DFT results

At the r2SCAN ΔSCF on HSE06 geometries level, a Si atom (bonded to 3 Si at 2.37 to 2.38 Å; 0.0 Å from the defect's centre; 0.3 Å into the Si from the Si/SiO2 interface at the channel's lower face) at a Si dangling bond (backed by three Si) (charge -1; 0.3 Å into the Si from the Si/SiO2 interface at the channel's lower face) in a stack of Al2O3/SiO2 on Si(001) (remark: atoms' shifts narrowly missed their lab check; one small model of the interface; the frozen core made Si's shifts 12% too large in test molecules) shows a ΔBE (Si 2p, same atom, with defect minus without) of -1.45 eV.